DFT results

The (100) surface plane of cesium thallium vanadium selenide (Cs2TlVSe4) (space group #121) (8.4 Å slab) was studied in HSE, where its surface energy γ equals 0.14 J/m2.
Within r²SCAN, the (001) surface plane of tantalum rhodium phosphide (TaRhP) (space group #62) (7.1 Å slab) is found to have a surface energy γ of 2.21 J/m2.